First-principles data

With r²SCAN+D4, we obtain for LaWN3 in R3c a cell volume per atom of 12.9 Å³ per atom.